First-principles data

When CaPt3B [P4mm] is calculated with RPA@r²SCAN, the enthalpy of formation is -0.68 eV atom⁻¹.
When In4RhCu [I422] is calculated with MACE-MPA-0 (machine-learned potential), the enthalpy of formation is -0.21 eV atom⁻¹.
When MgScB4 [Pmma] (m/n superlattice, m = 2, n = 2) is calculated with PBEsol, the enthalpy of formation is -0.52 eV atom⁻¹.
We ran r²SCAN+rVV10 on Hf3TeS2H3Br3 [Cm] and found that its enthalpy of formation is -1.35 eV atom⁻¹.
When ZnCu4S4Te [I-4] is calculated with PBEsol, the enthalpy of formation is -0.28 eV atom⁻¹.
When HfZrAg2 [P4mm] is calculated with HSE06, the enthalpy of formation is -0.11 eV atom⁻¹.
We ran HSE06 on SrAgIn [Imm2] and found that its enthalpy of formation is -0.41 eV atom⁻¹.
We ran PET-OMAD-S (machine-learned potential) on KScTe2 [P-3m1] and found that its enthalpy of formation is -1.24 eV atom⁻¹.
When TaNb2N3 [Imm2] is calculated with r²SCAN (remark: doubtful: two programs disagree under PBEsol), the enthalpy of formation is -1.30 eV atom⁻¹.
When CdBe2S2Se [C222] is calculated with r²SCAN, the enthalpy of formation is -0.73 eV atom⁻¹.
When Hg7SeTe6 [R3m] is calculated with rVV10 (remark: doubtful: it includes the strain energy of another functional's geometry), the enthalpy of formation is -0.04 eV atom⁻¹.
When BaBi2S4 [R-3m] is calculated with r²SCAN+rVV10+SOC, the enthalpy of formation is -0.92 eV atom⁻¹.
When In2Al4P5As [P3m1] is calculated with PET-OMAD-S (machine-learned potential), the enthalpy of formation is -0.41 eV atom⁻¹.
We ran r²SCAN on SrZrAu2 [P4/mmm] and found that its enthalpy of formation is -0.60 eV atom⁻¹.
When RhAsSe [P213] is calculated with PBEsol, the enthalpy of formation is -0.62 eV atom⁻¹.
When CdZn2S3 [P63mc] is calculated with PET-OMat-S+D3(BJ) (machine-learned potential), the enthalpy of formation is -0.78 eV atom⁻¹.
We ran PET-OMat-S (machine-learned potential) on YScGaN3 [P3m1] and found that its enthalpy of formation is -1.19 eV atom⁻¹.
We ran r²SCAN on YAlSi [P-6m2] and found that its enthalpy of formation is -0.67 eV atom⁻¹.
When HfTiCN [I41md] is calculated with r²SCAN, the enthalpy of formation is -1.52 eV atom⁻¹.
When MgGa2As2O7 [R32] is calculated with r²SCAN, the enthalpy of formation is -1.82 eV atom⁻¹.
When Hg5S4Se [R3m] is calculated with LDA, the enthalpy of formation is -0.26 eV atom⁻¹.
We ran rev-vdW-DF2 on In2AlGaS2Se2 [Pm] and found that its enthalpy of formation is -0.64 eV atom⁻¹.
We ran PET-OMAD-S (machine-learned potential) on Hg8Se5Te3 [P3m1] and found that its enthalpy of formation is -0.16 eV atom⁻¹.
We ran LDA on Cs3Ag3As2 [R-3m] and found that its enthalpy of formation is -0.36 eV atom⁻¹.
We ran PBEsol on Ta2Co3Ni [R-3m] and found that its enthalpy of formation is -0.26 eV atom⁻¹.
When Ca2Mg2AsTe2Cl [Imm2] is calculated with r²SCAN, the enthalpy of formation is -1.46 eV atom⁻¹.
We ran PBEsol on BaSr3O8 [Imm2] and found that its enthalpy of formation is -1.93 eV atom⁻¹.
We ran optPBE-vdW on lithium calcium borate (LiCaBO3) [P-1] (remark: doubtful: it includes the strain energy of another functional's geometry) and found that its enthalpy of formation is -2.87 eV atom⁻¹.
When LaSc2Al3N6 [P3m1] is calculated with LDA, the enthalpy of formation is -1.58 eV atom⁻¹.
When ZrPtS2Se2 [P3m1] is calculated with HSE06+D3(BJ) (remark: doubtful: it includes the strain energy of another functional's geometry), the enthalpy of formation is -1.06 eV atom⁻¹.
We ran PBEsol+D3 on Hg5STe4 [Imm2] (remark: doubtful: it includes the strain energy of another functional's geometry) and found that its enthalpy of formation is -0.10 eV atom⁻¹.
We ran SevenNet-l3i5 (machine-learned potential) on MoPt2Au [P4/mmm] and found that its enthalpy of formation is -0.17 eV atom⁻¹.